First-principles data

Compound; Space group; System; Functional; Remark; Result
S-covered Rh(111) at a coverage of 16.1 S atoms/nm², starting from the clean surface; -; reaction S(g) → S(surface), 0.75 nm² cell; rev-vdW-DF2//r2SCAN+rVV10; "r2SCAN+rVV10 missed its lab check; a rebuilt layer, which a real surface needn't reach; r2SCAN+rVV10's magnetism here may be an artefact"; coverage-averaged reaction energy, 0 → this coverage -4.43 eV
elementary step AlH₂(N(CH₃)₃)* → AlH(N(CH₃)₃)* + H* over the Pt(111) slab; -; -; RPBE//rev-vdW-DF2; "a pose with a barely broken bond is lower; the path may rise further; only an estimate, as no saddle converged"; energy barrier for the surface reaction from the adsorbed initial state 0.23 eV
2H-WSe2; P63/mmc; Ca on W's site; hybrid DFT (HSE06); this charge state isn't settled; "r_min(Ca–Se), charge state q = -3 2.68 Å; displacement of Ca from the lattice site in charge state -3 0.01 Å"
single chlorine atom on the (100) face of palladium; -; -; RPBE; "not checked against measurements; the slab's magnetism may be an artefact"; adatom adsorption energy, E_ads = E(slab+atom) − E(slab) − E(atom) -2.897 eV
Zr; P63/mmc; Nb on Zr's site; DFT (r2SCAN); -; "Nb magnetic moment 0 Bohr magnetons; relaxation volume -5.8 Å^3; minimum Nb-Zr distance 3.14 Å"
amorphous oxide of Ga and Zn in the atomic ratio 1:1; -; O atom (of those within 4 Å) whose 1s level changes most at interstitial H (charge -1); r2SCAN ΔSCF; "not checked against measurements; a learned potential made the glass; without the cell's charged background, about 0.2 eV higher per unit of positive charge; some sites aren't minima in HSE06; some sites include a lasting rearrangement of the glass; most sites probably have a lower form"; O 1s XPS binding energy shift from the oxygen average of the defect-free film, mean of the 6 sites coordinated to 1 Ga and 3 Zn -0.24 eV
3C-SiC; -; Pt atom occupying a Si lattice site (Pt_Si), 3C polytype, charge +1, spin 1/2, about C1 symmetry, nucleus: C with 3 Si at 1.86 to 1.89 Å and 1 Pt at 2.03 Å, 2.03 Å from the atom with the most spin; hybrid DFT (HSE06); -; "¹³C isotropic hyperfine parameter a_iso 32.5 MHz; b(¹³C) (where A∥ = a + 2b) 22.6 MHz; Voronoi spin population of the atom 0.231 electrons; atomic s spin population ρs (PAW sphere) 0.008 electrons; l = 1 component of the spin population in the atom's PAW sphere 0.121 electrons"
OH/NH-terminated β-Si₃N₄(0001) (6.0 OH/nm², 6.0 NH/nm²); -; etch step (*N)2(*NH)Si(OH) + HF(g) + NH3(g) → (*N)2SiF(OH)···*NH2 + NH3(g) (HF adding across the Si-N back bond (to *NH), with NH3 as the proton's relay), 1.50 nm² cell; transition-state theory on HSE06-D3(BJ)//r2SCAN+rVV10 with a ωB97M-V cluster correction; "r2SCAN+rVV10 missed its lab check on barriers; a higher saddle may lie on the way; a lower path may exist; a proton is already shared or passed in the adsorbed state; the products lie above the transition state; the saddle covers only a later part of the step; the surface is metastable, as it has a lower form"; "log10(k/s⁻¹) for barrier crossing from the adsorbed state at 25 °C -13.2; log10(k/s⁻¹) for barrier crossing from the adsorbed state at 250 °C -1.9; log10(k/s⁻¹) for barrier crossing from the adsorbed state at 600 °C 4.1"
Mg3CdTe4; P-43m; Si on Cd's site, an ordered alloy; DD-RSH-CAM; -; "max. stable charge state q 2 e; lowest charge state that is stable -1 e"
C on Ga's site with added H near the interface of Al2O3 on cation-terminated In0.5Ga0.5As(001); -; 2.9 Å into the In0.5Ga0.5As from interface 1, the upper cation-terminated (001) face of In0.5Ga0.5As against Al2O3; HISS; "one site in one model; a metastable level in HSE06; includes a wider rearrangement of the stack; the same calculation in HSE06 missed its lab check"; (-1/-2) charge transition level above the VBM of In₀.₅Ga₀.₅As 0.82 eV
ordered Hf₀.₅Zr₀.₅O₂; Pc, no. 7; Y–Y complex (Y_Hf–Y_Zr), polar orthorhombic phase, Hf and Zr in alternate (001) planes, charge -1, spin 1/2, about C1 symmetry, nucleus: O with 2 Hf at 2.05 to 2.28 Å and 1 Zr at 2.18 Å, 2.36 Å from the atom with the most spin; r2SCAN on HSE06 geometries; "this charge is never the stable one; in a test radical the isotropic part was over 25% off the all-electron value"; "a_iso(¹⁷O) -48.4 MHz; axial component of the ¹⁷O hyperfine tensor, (A∥ − A_iso)/2 -44.9 MHz"
monoclinic HfO₂; P2₁/c, no. 14; Ca–Nb complex (Ca_Hf–Nb_Hf), in its lowest form at each charge; DD-r2SCAN; not checked against measurements; "relaxation volume of the defect with charge -2, electron chemical potential at the VBM 8.3 Å^3; Ω_rel for q = -2 with EF at the conduction-band minimum 5.8 Å^3"
AlHCl₂* on Al-terminated D0₂₃ (tI16) ZrAl₃(110); -; -; rev-vdW-DF2; -; "zero-point energy change on adsorption (ΔZPE) 0.02 eV; q_Bader(ads) -1.27 e; change in work function due to adsorption of one adsorbate per 1.47 nm² 0.27 eV; highest harmonic vibrational frequency of the adsorbate 1305 cm-1"
h-BN; P6₃/mmc, no. 194; C–vacancy complex (C_B–V_B), at the measured lattice, charge -1, spin 1/2, about Cs symmetry, nucleus: B with 3 N at 1.39 to 1.50 Å, 1.39 Å from the atom with the most spin; PBEsol on HSE06 geometries; -; "isotropic component of the boron-11 hyperfine interaction 6.41 MHz; b(¹¹B) (A∥ = a + 2b) 5.01 MHz; ¹¹B quadrupolar coupling constant CQ 3.00 MHz; Voronoi spin population of the atom 0.012 electrons"
B3-type GaN with cation-site occupancies of 16.7% Li and 16.7% Nb; -; stress-free, one quasi-random Ga32Li8Nb8N48 cell; DFT (r2SCAN); not checked against measurements; energy referenced to the wurtzite polymorph -20.4 meV per formula unit
gaseous PMe2(tBu); -; name: (tert-butyl)dimethylphosphine; ωB97M-V without VV10//ωB97X-D3(BJ); -; permanent electric dipole moment 1.19 D
NiF₂(110); -; reaction Ni* + 2 F* + 2 HI(g) → Ni vacancy + NiI2(g) + 2 HF(g) at a top Ni atom (originally bonded to 5 F), 1.20 nm² cell; ωB97M-V//r2SCAN+rVV10; r2SCAN+rVV10 missed its lab check on which materials etch; overall ΔE per removed atom 4.17 eV
WC; P6̄m2, no. 187; freestanding 1.28 nm thick membrane with (0001) surface orientation, made, 9 atomic layers, both faces W-terminated, with 6.8 N atoms/nm² adsorbed in an ordered layer on the top face, 300 K, current along [1-100]; RPBE on rescaled r2SCAN geometries; not checked against measurements; "ballistic conductance per unit width at E − EF = -0.2 eV 7.45 G₀/nm; ballistic conductance per unit width at E − EF = -0.1 eV 7.19 G₀/nm; ballistic conductance per unit width at E − EF = +0.1 eV 6.85 G₀/nm; ballistic conductance per unit width at E − EF = +0.2 eV 5.66 G₀/nm"
interstitial O near the interface of SiO₂ with the polar 4H-SiC faces, (0001) and (000-1); -; 3.1 Å into the amorphous SiO2 from interface 1, the Si face, (0001), of 4H-SiC against SiO2, bonded to 1 O + 1 Si at charge 0, bonded to 2 Si at charge -2; HISS; "one site in one model; shallow levels aren't counted"; "thermodynamically stable charge state with EF at the 4H-SiC valence band maximum 0.00 e; equilibrium defect charge with EF aligned to the bottom of the conduction band of 4H-SiC -2 e"
monoclinic ZrO2; P21/c; Ge on Zr's site next to Nb on Zr's site, charge -2, spin 1/2, about C1 symmetry, nucleus: O with 3 Zr at 2.12 to 2.31 Å, 1 Nb at 2.18 Å and 1 O at 2.42 Å, 2.18 Å from the atom with the most spin; PBEsol on HSE06 geometries; -; "a_iso(¹⁷O) 0.86 MHz; axial component of the ¹⁷O hyperfine tensor, (A∥ − A_iso)/2 -3.60 MHz; CQ(¹⁷O) -1.35 MHz; Voronoi spin population of the atom 0.035 electrons"
gaseous TiCpBr2; -; name: dibromo(cyclopentadienyl)titanium; binary-encounter-Bethe (BEB) theory on G0W0 levels//ωB97X-D3(BJ); not checked against measurements; "total cross section for ionization by electron impact at 10 eV 0.185 Å²; total cross section for ionization by electron impact at 12 eV 1.78 Å²; total cross section for ionization by electron impact at 15 eV 5.22 Å²; total cross section for ionization by electron impact at 20 eV 10.7 Å²; total cross section for ionization by electron impact at 30 eV 17.9 Å²; total cross section for ionization by electron impact at 50 eV 23.1 Å²"
vacancy-compensated In-doped Pca2₁ ZrO₂, In on 6.25% of cation sites and vacancies on 1.56% of O sites; -; clamped to the polar phase's (111) plane at +2% biaxial strain, in its own lowest orientation, one quasi-random Zr30In2O63 cell; DFT (r2SCAN); not checked against measurements; ΔE vs. polar Pca21 film 0.0 meV per formula unit
F_O in amorphous In-Ga-Zn-O (In:Ga:Zn = 1:1:4); -; mean over sites; HSE06 (relaxed in HSE06) + transition-state theory with r2SCAN prefactors; "a learned potential made the glass; not checked against measurements; a lower hop is often missed; one hop doesn't show how mobile it is"; "log₁₀(k/s⁻¹) for the lowest-barrier F hop to another site, q = +1, 100 °C -6.5; log₁₀(k/s⁻¹) for the lowest-barrier F hop to another site, q = +1, 250 °C -0.7; log₁₀(k/s⁻¹) for the lowest-barrier F hop to another site, q = +1, 400 °C 2.4"
rutile (TiO₂); -; Ag atom occupying a Ti lattice site (Ag_Ti), charge -2, spin 1/2, about C2h symmetry, nucleus: Ti with 6 O at 1.87 to 2.05 Å, 3.49 Å from the atom with the most spin, mean of 2 alike; PBEsol on HSE06 geometries; not checked against measurements; e²qQ/h of ⁴⁷Ti -13.2 MHz
interstitial O in amorphous Ga-Zn oxide (Ga:Zn = 1:2); -; at a site where it rests at charge 0 as a peroxide ion, with O bonded to Zn at 1.97 Å, Ga at 2.21 Å, Zn at 2.24 Å, and O bonded to Zn at 1.93 Å, Zn at 2.00 Å; DFT (r2SCAN); "a learned potential made the glass; not checked against measurements, and a related check on crystals missed; one site in one model; includes a lasting rearrangement of the glass"; (0/−2) CTL above the VBM 0.27 eV
amorphous In-Ga-Zn oxide (In:Ga:Zn = 3:1:2); -; nearest metal to an H on metal at an O vacancy holding two H (charge 0); HSE06 on r2SCAN geometries; "such values missed their lab check, which had only other elements; a learned potential made the glass; some sites include a lasting rearrangement of the glass"; "mean abs(C_Q) of ¹¹⁵In over 8 sites where the atom is In 207 MHz; ¹¹⁵In quadrupole coupling e²qQ/h (C_Q), smallest magnitude among 8 sites occupied by In 111 MHz; max abs(C_Q) for ¹¹⁵In over 8 sites where that atom is In 295 MHz; spread (1 s.d.) in the absolute value of the nuclear quadrupole coupling constant C_Q of ¹¹⁵In among 8 sites where the atom is indium 57 MHz; mean abs(C_Q) of ¹¹⁵In over 3 sites coordinated by 4 O and 1 H 199 MHz; mean abs(C_Q) of ¹¹⁵In over 3 sites coordinated by 5 O and 1 H 235 MHz"
GaAs; -; Ta interstitial (Taᵢ), charge +1, spin 1, about C3v symmetry, nucleus: As with 4 Ga at 2.38 to 2.46 Å, 5.08 Å from the atom with the most spin, mean of 3 alike; r2SCAN on HSE06 geometries; -; "CQ(⁷⁵As) 41.6 MHz; Voronoi spin population of the atom 0.008 electrons"
amorphous In-Ga oxide (In:Ga = 1:5); -; "Ga atom (bonded to 4 O; 3.77 Å from the defect) at an O vacancy holding one H (charge -1; as H on metal; the missing O was bonded to 3 Ga; nearest metals Ga at 1.8 Å, Ga at 1.8 Å, Ga at 2.0 Å, Ga at 3.3 Å and Ga at 3.6 Å)"; DFT (r2SCAN); "not checked against measurements; a learned potential made the glass; metals trap two of the electrons, and in HSE06 such forms are almost never as stable as charge +1; without the cell's charged background, about 0.2 eV higher per unit of positive charge; with the core hole its sign may differ"; "initial-state ΔBE(Ga 1s) vs. the Ga mean in the defect-free film 0.30 eV; defect-induced initial-state shift in the Ga 1s binding energy of the same atom -0.03 eV"
gas-phase dissociative electron attachment e⁻ + SbMe2(OiPr) → SbMe2⁻ + OiPr; -; -; ωB97M-V//ωB97X-D3(BJ); not checked against measurements; thermodynamic threshold energy at 0 K 2.17 eV
reaction SiH3N(CH3)2* → N(CH3)2* + SiH3* on Si-terminated MnP-type RhSi(011) (axes b < a < c) precovered with 3.8 CH2CHCH2 per nm²; -; 1.58 nm² cell; harmonic transition-state theory on RPBE//rev-vdW-DF2; "the layer rearranges into a higher form than its reference, and a lower one may exist; an adsorbed state may be short-lived; it may split as it lands; the layer has a lower arrangement that the search missed; only an estimate, as no saddle converged; may be too fast, as any rise to the separated fragments isn't counted; the reactant is unbound in this method, so this means little"; "log₁₀ of the forward rate constant kf (s⁻¹) at 200 °C 8.9; log₁₀ of the forward rate constant kf (s⁻¹) at 300 °C 9.6; log₁₀ of the forward rate constant kf (s⁻¹) at 400 °C 10.1"
p(2×2)-O on Ir(111) at a quarter monolayer in fcc hollows; -; band of the Ir-C stretch of CH2 bonded to C and Ir (one mode per cell) at the reacting site after the step Ru(EtCp)2 → C14H17Ru* + H* (Ru(EtCp)2 dissociates at a C-H bond of an ethyl's CH3), 1.0 nm² cell; r2SCAN+rVV10; "not checked against measurements; the product may have lower forms"; IR intensity per cell with the field normal to the surface 0.1 km/mol
the gas-phase protolysis AlF3 + CH3CH2OH → Al(CH3CH2O)F2 + HF; -; -; r2SCAN-D4//ωB97X-D3(BJ); -; 298 K reaction enthalpy 41.2 kJ mol⁻¹